adsorbate-free Mo (110) facet, surface Mo atom (bonded to 10 Mo, and to Cl and Mo of the adsorbate; 0.1 Å above the adsorbate-free surface's top heavy atom; one of 2 alike) beside the adsorbed product of the step MoOCl4 → MoOCl3* + Cl*, 0.89 nm⁻² coverage
functional: RPBE ΔSCF on r²SCAN+rVV10 geometries
remark: its lab check passed, but had no case like this; the product may have lower forms
core-level Mo 3d5/2 binding energy (from the Fermi level, calibrated to one measured line): 227.77 eV
core-level Mo 3d5/2 binding-energy shift (relative to the substrate's own line): -0.12 eV